## a rearranged form of bare β-Si3N4(0001), after adsorbing 12.0 Cl per nm², 1.50 nm² cell
RPBE//r²SCAN+rVV10 results
remark: a rebuilt layer, which a real surface needn't reach
modification-induced vacuum level shift, measured against the potential deep inside the slab: 0.53 eV

## initially bare diamond(100), with symmetric dimers (2×1), after adsorbing 15.8 HF per nm², 1.01 nm² cell
rev-vdW-DF2//r²SCAN+rVV10 results
remark: r2SCAN+rVV10 missed its lab check on level shifts; r2SCAN+rVV10's magnetism here may be an artefact
modification-induced vacuum level shift, measured against the potential deep inside the slab: 0.03 eV